| Crystal | Space group | Case | Functional | Result |
|---|---|---|---|---|
| U3NiRu2Al3 | P-62m | - | DFT (r2SCAN) | U 6d orbital occupancy per atom 2.9; DOS-weighted average of E − EF over occupied U 6d states -2.74 eV; U 5f orbital occupancy per atom 2.8; DOS-weighted average of E − EF over occupied U 5f states -0.93 eV; Ni 3d orbital occupancy per atom 8.8; DOS-weighted average of E − EF over occupied Ni 3d states -2.36 eV |
| La2Zn3InGa4 | P-4m2 | - | DFT (r2SCAN) | Ga 4p orbital occupancy per atom 2.6; DOS-weighted average of E − EF over occupied Ga 4p states -2.86 eV |
| CsCoSbCl6 | P312 | - | r²SCAN+U+rVV10 | effective density of states in the valence band at 300 K 1.2e+21 cm⁻³; spacing between the uppermost valence band and the next one of like spin 0.86 eV; splitting between the highest spin-up and highest spin-down valence states 0.08 eV |
| K4Pu3HfS8 | R-3m | - | r²SCAN+rVV10 | Hf–S nearest-neighbor distance 2.60 angstrom; Pu–S nearest-neighbor distance 2.80 angstrom; K–S nearest-neighbor distance 3.13 angstrom |
| Ca3La2Rh2 | C2/m | - | DFT (r2SCAN) | stiffness matrix element C11 48.9 GPa; stiffness matrix element C12 23.0 GPa; stiffness matrix element C13 14.2 GPa; stiffness matrix element C22 75.0 GPa; stiffness matrix element C23 24.6 GPa; stiffness matrix element C33 50.8 GPa |
| HfTi2Rh3 | P4/mmm | - | DFT (r2SCAN) | electronic density of states N(EF) with SO coupling 0.73 per eV per atom; cohesive energy including spin-orbit coupling 6.00 eV per atom |
| titanium diphosphide (TiP2) | Pnma | - | DFT (r2SCAN) | ε″ (interband, 0.5 eV) 40; ε″ (interband, 0.75 eV) 26; ε″ (interband, 1 eV) 20; ε″ (interband, 1.25 eV) 21; ε″ (interband, 1.5 eV) 21; ε″ (interband, 2 eV) 20 |
| Sr3In4Pb | Cmcm | - | DFT (r2SCAN) | product of resistivity and electron mean free path along the least favourable axis 137 ×10⁻¹⁶ Ω m² |
| MgHfRuPt | F-43m | - | DFT (r2SCAN) | N(EF) 0.096 per eV per atom |
| Tl2SnAs2S6 | P-3 | - | r²SCAN+rVV10 shifted to the HSE06 gap | n(E ⊥ c) at 589 nm 3.33; refractive index along the c axis at 589 nm 3.10 |
| WPt2Zn | P4/mmm | - | DFT (r2SCAN) | product of resistivity and electron mean free path along the least favourable axis 13.6 ×10⁻¹⁶ Ω m² |
| Fr3InSb2 | Ibam | Mössbauer signal from 121Sb nuclei | r²SCAN+rVV10 | Sb isomer shift δ (vs. InSb) 0.23 mm/s; Sb Mössbauer quadrupole coupling constant e²qQ 11.13 mm/s; electric field gradient Vzz at Sb -25.4 ×10²¹ V/m²; EFG asymmetry parameter η at the Sb site 0.25 |